Calculations on nitrogen on a lattice site complexed with a single vacancy in Si (spin-polarized, total moment 0 μB at charge state +1 and 1 μB at charge state 0) with HISS (remark: the carrier changes its orbital on the way; from an extrapolated curve; such barriers missed their lab check, and real ones can be far lower) yield a classical e⁻ capture barrier (CCD curve crossing, q_initial = +1) of 1.12 eV.
Calculations on tellurium substituting for oxygen in m-HfO₂ (O site with Hf coordination number 4 and average bond distance 2.20 Å, supercell moment 0 μB for charge +4, 1 μB for charge +3) with HSE06 hybrid DFT (remark: it has rearranged away from the named sites; one charge is never the lowest (negative U); an unsure charge correction; from an extrapolated curve; such barriers missed their lab check, and real ones can be far lower) yield a classical e⁻ capture barrier (CCD curve crossing, q_initial = +4) of 0.57 eV.
Calculations on Os on Si's site in β-Si3N4 [P63/m] (net spin 1 μB at charge -5 and 0 μB at charge -6) with r2SCAN meta-GGA (remark: an unsure charge correction; such barriers missed their lab check, and real ones can be far lower) yield a classical e⁻ capture barrier (CCD curve crossing, q_initial = -5) of 0.08 eV and a Marcus barrier for conduction-band electron capture by the -5 charge state of 0.07 eV.
With HSE06 hybrid DFT, we obtain for Re on Zr's site in monoclinic ZrO2 [P21/c] (net spin 2 μB at charge +1 and 3 μB at charge 0) (remark: a lower electronic state was found; from an extrapolated curve; such barriers missed their lab check, and real ones can be far lower) a classical e⁻ capture barrier (CCD curve crossing, q_initial = +1) of 0.10 eV.
Calculations on Cd on Si's site in α-quartz SiO2 [P3221] (net spin 4 μB at charge +2 and 3 μB at charge +1, in a metastable form at charge +1) with r2SCAN meta-GGA (remark: the same atoms are lower as another defect; the spin is unsure; one charge would lose its carrier to a band; such barriers missed their lab check, and real ones can be far lower) yield a hole capture barrier E_b (classical, CCD, initial charge state q = +1) of 0.64 eV.
Calculations on antisite nitrogen on the gallium sublattice in GaN (total magnetization (μB): 0 for q = +2, 1 for q = +1, metastable minimum for q = +1) with r2SCAN meta-GGA (remark: such barriers missed their lab check, and real ones can be far lower) yield a classical e⁻ capture barrier (CCD curve crossing, q_initial = +2) of 0.62 eV, a Marcus barrier for conduction-band electron capture by the +2 charge state of 0.51 eV, a hole capture barrier E_b (classical, CCD, initial charge state q = +1) of 0.02 eV and a nonradiative hole capture barrier in the Marcus approximation, charge state +1 before capture of 0.03 eV.
With HISS, we obtain for boron in an interstitial position in 4H-SiC (spin-polarized, total moment 1 μB at charge state 0 and 0 μB at charge state -1) (remark: one charge is never the lowest (negative U); such barriers missed their lab check, and real ones can be far lower) a classical e⁻ capture barrier (CCD curve crossing, q_initial = 0) of 0.00 eV, a Marcus barrier for conduction-band electron capture by the 0 charge state of 0.00 eV and a nonradiative hole capture barrier in the Marcus approximation, charge state -1 before capture of 0.68 eV.
With HISS, we obtain for arsenic substituting for oxygen in β-Ga₂O₃ (O site with Ga coordination number 3 and average bond distance 1.91 Å, supercell moment 1 μB for charge 0, 0 μB for charge -1) (remark: one charge is never the lowest (negative U); the host also self-traps holes; from an extrapolated curve; such barriers missed their lab check, and real ones can be far lower) a hole capture barrier E_b (classical, CCD, initial charge state q = -1) of 1.57 eV.